DFT results

Crystal, Symmetry, lab value, Theory, Remark, Bulk modulus K [GPa]
monoclinic HgBe₅Te₆, "Cm, monoclinic", -, PET-MAD-S 1.6 (machine-learned potential), -, 53
tetragonal In₅N₂Sb₃, "I-4m2, tetragonal", -, SevenNet-0 (machine-learned potential), doubtful: it relaxed to a cell whose proportions differ from the given one's by over 8%, 55
orthorhombic yttrium orthoaluminate (YAlO₃), "Imma, orthorhombic", "YAlO3 (GdFeO3-type perovskite, Pnma): bulk modulus = 192 GPa (isothermal, from high-pressure compression)", LDA, -, 210
monoclinic WNb₃, "P2/m, monoclinic", -, PET-OMat-S (machine-learned potential), -, 197
cubic NbWMoNi, "F-43m, cubic", -, MACE-MPA-0 (machine-learned potential), -, 233
rhombohedral La₂CoNiTe₆, "R-3, rhombohedral", -, MACE-MPA-0 (machine-learned potential), -, 63
rhombohedral CoAl₂B₆, "R-3m, rhombohedral", -, MACE-MPA-0 (machine-learned potential), not the ground state, 227
Nb3V2N5, R-3m, -, PET-OMat-S (machine-learned potential), -, 276
orthorhombic In₂GaSb₃, "Imm2, orthorhombic", -, optB88-vdW, -, 38
monoclinic HfTaGe₂Si₂, "C2, monoclinic", -, SevenNet-0 (machine-learned potential), -, 147
NaMgGa2Ge2, P3m1, -, PET-OMat-S (machine-learned potential), -, 45
rutile tungsten dioxide, "P4₂/mnm, tetragonal", -, GGA-PBEsol, -, 313